Simulation summary

Formula, Space group, System, Functional, Theoretical bandgap [eV]
N2H8AtCl, "F-43m, No. 216", external pressure of 6 GPa, DD-RSH-CAM, 6.56